DFT results

RPBE//rev-vdW-DF2 predicts that adsorbed Ti(HBr)NBr on N/Ti-terminated TiN(100) (remark: the same calculation in rev-vdW-DF2 missed its lab check) has an E_f (vs. Ti(s), HBr(g), NH3(g), H2(g)) of -1.24 eV.

HSE06 predicts that the F_O defect in a-In-Ga-Zn-O with a cation ratio of In:Ga:Zn = 5:1:6 (at an O site originally bonded to Zn at 2.02 Å, In at 2.14 Å, Zn at 2.24 Å, In at 2.36 Å, Fermi level at the conduction band minimum, against ½F2 and ½O2) (remark: a learned potential made the glass; not checked against measurements; one site in one model) has a formation energy in charge state +1 of -1.59 eV.

DD-PBE0 predicts that chlorine substituting for oxygen in amorphous InGaZnO4 generated with a cooling rate of 270 K/ps (mean over sites, Fermi level at the conduction band minimum, against ½Cl2 and ½O2) (remark: a learned potential made the glass; not checked against measurements; some of its traps are shallow in r2SCAN, and may ionise in a larger cell) has a formation energy in charge state -1 of 2.49 eV.

rev-vdW-DF2 predicts that SiH2Br(ads) on W(110) (remark: this method missed its lab check) has an E_form (ref. SiH4(g), HBr(g), H2(g)) of -3.18 eV.